Compound; System; Functional; Remark; log10 of the first-order rate constant for reaction of the adsorbed species, in s⁻¹, at 250 °C
a-HfO2 with a surface OH coverage of 6.7 per nm²; "reaction [CHO2]* + Hf(NMe2)4 → NMe2* + [CHO2]Hf(NMe2)3* (Hf(NMe2)4 = tetrakis(dimethylamido)hafnium) at a full inhibitor layer of HCOOH (bound by HCOOH + OH* → CHO2* + H2O; 6.7 per nm²), less one molecule per cell,, 1.19 nm² periodic slab, gas held at 10 Pa"; transition-state theory on rev-vdW-DF2//r2SCAN+rVV10; "not checked against measurements; from a constrained structure, not a true saddle; one patch of a glass that a learned potential made; with estimated vibrations"; 11.2
clean (110) facet of W; "reaction [C4H9S]* + MoO2(acac)2 → acac* + [C4H9S]MoO2(acac) (MoO2(acac)2 = bis(acetylacetonato)dioxomolybdenum) at a full inhibitor layer of butanethiol (bound by BuSH → C4H9S* + ½ H2; 6.1 per nm²), 1.48 nm² periodic slab, gas held at 10 Pa"; transition-state theory on rev-vdW-DF2//r2SCAN+rVV10; "not checked against measurements; from a constrained structure, not a true saddle; its electronic state is in doubt; with estimated vibrations"; -71.4